* elementary step *HF → *F + *H on Ir(100): harmonic transition-state theory on optB88-vdW//rev-vdW-DF2 (remark: the same calculation in rev-vdW-DF2 missed its lab check on barriers) base-10 logarithm of the forward reaction rate constant in s⁻¹ at 200 °C 7.0, base-10 logarithm of the forward reaction rate constant in s⁻¹ at 300 °C 7.6, base-10 logarithm of the forward reaction rate constant in s⁻¹ at 400 °C 8.0, log10 of the reverse rate coefficient in s⁻¹ per surface site at 300 °C, for unit coverages of the reacting species 5.6, log10 of the reactive sticking coefficient at 300 °C -3.5
* surface step Rh(chd)* → Rh* + chd* on the Rh(100) surface, chd: 1,3-cyclohexadiene: harmonic transition-state theory on RPBE//rev-vdW-DF2 (remark: the barrier may be far too high, as the path may not begin at the reactant's lowest pose; DFT didn't follow the whole path) base-10 logarithm of the forward reaction rate constant in s⁻¹ at 200 °C -2.1, base-10 logarithm of the forward reaction rate constant in s⁻¹ at 300 °C 0.6, base-10 logarithm of the forward reaction rate constant in s⁻¹ at 400 °C 2.6, log10 of the reverse rate coefficient in s⁻¹ per surface site at 300 °C, for unit coverages of the reacting species 0.7
* step 1,3-cyclohexadiene* → cyclo[CH2CHCHCHCHCH]* + H* on Ru(0001) bearing a precoverage of 7.9 CO per nm², 1.02 nm² cell, chd: 1,3-cyclohexadiene: harmonic transition-state theory on rev-vdW-DF2 (remark: this method missed its lab check on clean surfaces' barriers; may be too fast, as any rise to the separated fragments isn't counted) base-10 logarithm of the forward reaction rate constant in s⁻¹ at 200 °C 13.0, base-10 logarithm of the forward reaction rate constant in s⁻¹ at 300 °C 13.1, base-10 logarithm of the forward reaction rate constant in s⁻¹ at 400 °C 13.1
* ALD surface step MoF6* + Zn* → MoF5* + ZnF* on Mo(110) with 14.3 nm⁻² of preadsorbed Zn, 1.12 nm² cell: harmonic transition-state theory on rev-vdW-DF2 (remark: this method missed its lab check on clean surfaces' barriers; the barrier may be too low, as DFT didn't follow the whole path; DFT didn't follow the whole path; may be too fast, as any rise to the separated fragments isn't counted) 200 °C forward rate constant per site at unit coverages, log10(k/s⁻¹) 7.7, 300 °C forward rate constant per site at unit coverages, log10(k/s⁻¹) 8.3, 400 °C forward rate constant per site at unit coverages, log10(k/s⁻¹) 8.8